| compound | space group | system | method | remark | result |
|---|---|---|---|---|---|
| (111) face of TiN with a full O adlayer, one-third H-capped, occupying the positions of the missing next N layer | - | O atom (bonded to Mo, and to Ti of the surface; accepting an H bond from O) of intact adsorbed MoOCl4, adsorbate coverage of 1.08 per nm² | RPBE ΔSCF on r2SCAN+rVV10 geometries | not checked against measurements; an idealized termination; a bond of the surface opens | O 1s binding energy plus the adsorbate-free surface's work function minus the 1s binding energy of O bonded to Mo in gaseous MoOCl4 -5.37 eV |
| HfSiO4 film on the Si(001) substrate | - | O atom (bonded to 2 Si at 1.64 Å with an angle of 144°; 4.1 Å from the defect's centre; 0.1 Å into the Si from the interface) at a Si dangling bond (backed by three Si) (charge 0; spin moment 1 μB; 0.6 Å into the Si from the interface) in a stack | r2SCAN ΔSCF on HSE06 geometries | atoms' shifts narrowly missed their lab check; one small model of the interface; the mean of any spin-split line; includes this model's interface dipole | ΔEB(O 1s) referenced to the average line position inside the a-HfSiO4 layer without the defect -0.35 eV |
| clean RuAl(110) slab | - | O atom (bonded to C and Si, and to Ru of the surface) of intact adsorbed Si(OEt)4, adsorbate coverage of 1.00 per nm² | r2SCAN ΔSCF on r2SCAN+rVV10 geometries | not checked against measurements; at best metastable, as a reacted form is lower | core-level O 1s binding-energy shift (relative to O bonded to C and Si in gaseous Si(OEt)4, after adding the adsorbate-free surface's work function) -0.88 eV; initial-state part of the O 1s shift (relative to O bonded to C and Si in gaseous Si(OEt)4, after adding the adsorbate-free surface's work function) 1.68 eV; final-state (screening) part of the O 1s shift (relative to O bonded to C and Si in gaseous Si(OEt)4, after adding the adsorbate-free surface's work function) -2.56 eV |
| (101) face of alpha-cristobalite SiO2 carrying 4.9 hydroxyls per square nanometre as single silanols | - | O atom (in Cl3H2HfO3Ti; bonded to H and Hf; accepting an H bond from O) of the adsorbed product of the step Hf-O-H* + TiCl4 → Hf-O-TiCl3* + HCl (earlier: HfCl4 binds at O-H and loses Cl as HCl, then H2O replaces the grafted group's Cl with OH, releasing HCl (three times)), adsorbate coverage of 0.61 per nm² | HSE06 ΔSCF on r2SCAN+rVV10 geometries | not checked against measurements; the product may have lower forms | oxygen 1s core-electron binding energy shift (ΔCEBE) from O bonded to 2 H in gaseous H2O -1.72 eV |
| amorphous In-Ga-Zn-O (In:Ga:Zn = 2:1:1) | - | O atom (of a hydroxyl; neighbours Zn at 1.98 Å (which has 5 O), In at 2.06 Å (5 O); H at 0.985 Å; 0.98 Å from the defect) at interstitial H (charge +1; as a hydroxyl; nearest metals Zn at 2.5 Å, In at 2.5 Å, In at 2.6 Å, Ga at 2.7 Å and In at 3.1 Å) | r2SCAN ΔSCF | a learned potential made the glass; without the cell's charged background, about 0.2 eV higher per unit of positive charge | O 1s core-level binding energy shift relative to the O average in the defect-free film 0.95 eV |
| low-density non-crystalline InGaZnO4 (mass density 4.75 g/cm³) | - | O atom (neighbours Ga at 1.86 Å (which has 4 O), Ga at 1.92 Å (4 O), In at 2.10 Å (5 O); 2.63 Å from the defect) at an O vacancy holding one H (charge +1; as H on metal; the missing O was bonded to 1 In, 2 Ga and 1 Zn; nearest metals Ga at 1.9 Å, Ga at 2.2 Å, In at 2.3 Å, Zn at 2.5 Å and Ga at 3.0 Å) | r2SCAN ΔSCF | not checked against measurements; a learned potential made the glass; without the cell's charged background, about 0.2 eV higher per unit of positive charge | O 1s core-level binding energy shift relative to the O average in the defect-free film 0.55 eV |
| bare Cu(111) | - | O atom (in CO; bonded to C) of reacted Fe(CO)5 (split into C4FeO4 (on Cu) and CO (on Cu)), coverage 1.14 per nm² | r2SCAN ΔSCF on r2SCAN+rVV10 geometries | not checked against measurements; other products may be lower | ΔEB(O 1s) vs. the mean for inequivalent C-bound O in Fe(CO)5(g) after adding the work function Φ of the adsorbate-free surface -3.85 eV; initial-state part of the O 1s shift (relative to O bonded to C in gaseous Fe(CO)5, the mean over its unlike such atoms, after adding the adsorbate-free surface's work function) -0.34 eV; final-state (screening) part of the O 1s shift (relative to O bonded to C in gaseous Fe(CO)5, the mean over its unlike such atoms, after adding the adsorbate-free surface's work function) -3.51 eV |
| amorphous In-Ga-Zn-O (In:Ga:Zn = 5:1:6) | - | O atom (neighbours Zn at 1.94 Å (which has 3 O), In at 2.09 Å (6 O), In at 2.16 Å (6 O); 3.1 Å from the defect) at an O vacancy (charge 0; the missing O was bonded to 1 In, 1 Ga and 1 Zn; nearest metals Zn at 1.5 Å, Ga at 1.7 Å, In at 2.7 Å, Zn at 3.2 Å and Zn at 3.4 Å) | HSE06 ΔSCF on r2SCAN geometries | not checked against measurements; a learned potential made the glass; it may ionize in a larger cell | O 1s core-level binding energy shift relative to the O average in the defect-free film -1.34 eV |
| amorphous In-Ga-Zn-O (In:Ga:Zn = 1:2:1) | - | O atom (neighbours Ga at 1.85 Å (which has 4 O), Ga at 1.87 Å (4 O), Zn at 1.99 Å (3 O); 2.55 Å from the defect) at an O vacancy (charge 0; the missing O was bonded to 1 In, 2 Ga and 1 Zn; nearest metals In at 1.4 Å, Ga at 1.8 Å, Zn at 2.5 Å, Ga at 2.5 Å and Ga at 3.5 Å) | HSE06 ΔSCF on r2SCAN geometries | not checked against measurements; a learned potential made the glass | O 1s core-level binding energy shift relative to the O average in the defect-free film 0.39 eV |
| amorphous Y2O3 on amorphous SiO2 | - | O atom (bonded to 1 Si at 1.65 Å and 3 Y at 2.22 to 2.62 Å; 1.0 Å into the amorphous Y2O3 from the interface) in a stack | PBEsol ΔSCF on HSE06 geometries | atoms' shifts narrowly missed their lab check; one small model of the interface | O 1s core-electron binding energy shift (ΔCEBE), with the a-Y2O3 interior average set to zero 1.37 eV; initial-state O 1s CLS (vs. a-Y2O3 interior average) 0.59 eV; screening contribution to the O 1s binding energy shift relative to the average in the amorphous Y2O3 interior 0.78 eV |
| hydroxylated w-ZnO(0001) with a bridging OH coverage of 5.6 nm⁻² | - | O atom (in C2H6GaO; bonded to H and Ga, and to Zn of the surface) of the adsorbed product of the step O-GaEt2* + H2O → O-GaEt(OH)* + C2H6 (earlier: GaEt3 binds at O-H and loses Et as C2H6), adsorbate coverage of 0.92 per nm² | HSE06 ΔSCF on r2SCAN+rVV10 geometries | not checked against measurements; the slab has an unscreened polarization field; the product may have lower forms | oxygen 1s core-electron binding energy shift (ΔCEBE) from O bonded to 2 H in gaseous H2O -4.96 eV |
| amorphous Ga-Zn oxide (Ga:Zn = 1:1) | - | O atom (neighbours Ga at 1.82 Å (which has 4 O), Zn at 1.97 Å (3 O), Zn at 1.98 Å (4 O); 2.76 Å from the defect) at interstitial H (charge -1; as H on metal; nearest metals Zn at 1.7 Å, Zn at 1.9 Å, Ga at 2.4 Å, Ga at 3.2 Å and Zn at 3.3 Å) | r2SCAN ΔSCF | not checked against measurements; a learned potential made the glass; usually not the lowest form at this charge; without the cell's charged background, about 0.2 eV higher per unit of positive charge | O 1s core-level binding energy shift relative to the O average in the defect-free film -0.57 eV |
| rutile tin(IV) oxide | #136 | N substituting for O paired with a vacant O site, charge +1, atom: O with 3 Sn at 2.04 to 2.10 Å, 2.8 Å from the defect | PBEsol ΔSCF on r2SCAN geometries | such values missed their lab check | O 1s core-level shift relative to the perfect crystal 0.58 eV |
| amorphous In-Ga-Zn-O (In:Ga:Zn = 1:1:2) | - | O atom (of a hydroxyl; neighbours Ga at 1.88 Å (which has 4 O), Zn at 1.99 Å (3 O); H at 0.983 Å; 0.98 Å from the defect) at an O vacancy holding two H (charge +2; as one H on metal and a hydroxyl; the missing O was bonded to 2 In and 2 Zn; nearest metals Zn at 1.8 Å, In at 2.1 Å, In at 2.4 Å, Zn at 3.0 Å and Ga at 3.4 Å) | HSE06 ΔSCF on r2SCAN geometries | a learned potential made the glass; without the cell's charged background, about 0.2 eV higher per unit of positive charge | O 1s core-level binding energy shift relative to the O average in the defect-free film 1.48 eV |
| SiO2 on Si0.75Ge0.25(110) biaxially strained to the Si lattice constant | - | O atom (bonded to 1 H at 1.00 Å and 2 Si at 1.74 Å; bonded to the added H; 2.6 Å into the amorphous SiO2 from the interface) at interstitial H (charge +1; 3.0 Å into the amorphous SiO2 from the interface) in a stack | r2SCAN ΔSCF on HSE06 geometries | atoms' shifts narrowly missed their lab check; one small model of the interface | ΔEB(O 1s) referenced to the average line position inside the a-SiO2 layer without the defect 3.14 eV |
| clean C54 TiSi2(001) surface | - | O atom (bonded to O, and to Ti of the surface) of intact adsorbed O2, adsorbate coverage of 0.64 per nm² | PBEsol ΔSCF on r2SCAN+rVV10 geometries | not checked against measurements; the thin slab distorts; the surface is metastable, as it has a lower form; at best metastable, as a reacted form is lower | O 1s CLS relative to O coordinated to 2 H in an isolated H2O molecule, with the pre-adsorption surface work function added -4.74 eV |
| zinc-blende gallium monoarsenide | - | B substituting for Ga paired with O substituting for As, charge -1, atom: O with 1 B at 1.31 Å and 1 Ga at 1.97 Å, part of the defect | HSE06 ΔSCF on r2SCAN geometries | such values missed their lab check; one k-point can split like atoms by about 0.3 eV | O 1s binding energy minus that of oxygen substituting for arsenic in charge state +1 -0.24 eV |
| monoclinic hafnium(IV) oxide | - | H interstitial, charge +1, atom: O with 1 H at 0.98 Å and 3 Hf at 2.18 to 2.28 Å, 1.0 Å from the defect | HSE06 ΔSCF on r2SCAN geometries | such values missed their lab check; r2SCAN's shift here is over 25% off that measured for like bonds | oxygen 1s core-electron binding energy minus its value at the same site in the defect-free lattice 2.58 eV; O 1s BE shift referenced to the mean over O sites in the pristine host 2.32 eV |
| amorphous In-Ga-Zn oxide (In:Ga:Zn = 4:2:3) | - | O atom (neighbours Ga at 1.90 Å (which has 5 O), Ga at 1.93 Å (5 O), Zn at 1.95 Å (4 O), In at 2.28 Å (6 O)), defect-free, quenched sample 1 | r2SCAN ΔSCF | not checked against measurements; a learned potential made the glass | O 1s core-level binding energy shift relative to the O average in the defect-free film 0.37 eV |
| SiO2 film on the Si(110) substrate | - | O atom (bonded to 2 Si at 1.62 to 1.66 Å with an angle of 142°; 3.3 Å from the defect's centre; 0.9 Å into the amorphous SiO2 from the interface) at a Si dangling bond (backed by three Si, a centre of the Pb family) (charge 0; spin moment 1 μB; 0.8 Å into the Si from the interface) in a stack | r2SCAN ΔSCF on HSE06 geometries | atoms' shifts narrowly missed their lab check; one small model of the interface; the mean of any spin-split line | XPS binding-energy shift of O 1s from the same atom's defect-free value 0.00 eV |
| amorphous oxide of In and Zn in the atomic ratio 1:3 | - | O atom (neighbours In at 2.04 Å (which has 4 O), Zn at 2.13 Å (5 O), Zn at 2.14 Å (5 O), Zn at 2.15 Å (4 O); 2.78 Å from the defect) at an O vacancy holding one H (charge +1; as H on metal; the missing O was bonded to 1 In and 3 Zn; nearest metals In at 1.9 Å, Zn at 2.0 Å, Zn at 2.0 Å, Zn at 2.3 Å and Zn at 3.4 Å) | HSE06 ΔSCF on r2SCAN geometries | not checked against measurements; a learned potential made the glass; includes a lasting rearrangement of the glass; without the cell's charged background, about 0.2 eV higher per unit of positive charge | O 1s core-level binding energy shift relative to the O average in the defect-free film 0.18 eV |
| SiO2 on the polar faces of 4H-SiC (model 3) | - | O atom (bonded to 1 C at 1.46 Å and 1 Si at 1.65 Å with an angle of 110°; 0.6 Å into the amorphous SiO2 from the interface at the C face (000-1) of 4H-SiC) in a stack | r2SCAN ΔSCF on HSE06 geometries | atoms' shifts narrowly missed their lab check; one small model of the interface | O 1s core-electron binding energy shift (ΔCEBE), with the a-SiO2 interior average set to zero -0.94 eV |
| amorphous In-Ga-Zn oxide (In:Ga:Zn = 3:2:1) | - | O atom (neighbours Ga at 1.80 Å (which has 4 O), In at 2.13 Å (6 O), In at 2.23 Å (5 O), Zn at 2.36 Å (4 O); 2.6 Å from the defect) at an O vacancy holding two H (charge 0; as two H on metals; the missing O was bonded to 2 In and 1 Zn; nearest metals In at 2.0 Å, Zn at 2.3 Å, In at 2.4 Å, Ga at 2.8 Å and Ga at 3.4 Å) | r2SCAN ΔSCF | not checked against measurements; a learned potential made the glass | O 1s core-level binding energy shift relative to the O average in the defect-free film 0.06 eV |
| HfO2 film on the GaN(0001) substrate | - | O atom (bonded to 1 Ga at 1.91 Å and 2 Hf at 2.08 to 2.19 Å; 1.0 Å into the amorphous HfO2 from the interface at the Ga face (0001) of GaN) in a stack | HSE06 ΔSCF | atoms' shifts narrowly missed their lab check; one small model of the interface | O 1s core-electron binding energy shift (ΔCEBE), with the a-HfO2 interior average set to zero 0.26 eV |